{"compound": "amorphous ternary oxide containing indium and gallium in a mole ratio of 1 to 1", "system": "O atom (bonded to 1 In and 2 Ga; to 2 In and 2 Ga without the defect; 3.41 Å from the defect) at interstitial H (charge -1; as a hydroxyl; nearest metals In at 2.6 Å, In at 2.7 Å, Ga at 2.8 Å, In at 2.8 Å and In at 3.0 Å)", "method": "LAK on r2SCAN geometries", "remark": "such values missed their lab check; a learned potential made the glass; the structure isn't a minimum in HSE06; metals trap two of the electrons, and in HSE06 such forms are almost never as stable as charge +1; includes a lasting rearrangement of the glass", "quadrupole coupling C_Q of ¹⁷O [MHz]": 3.51}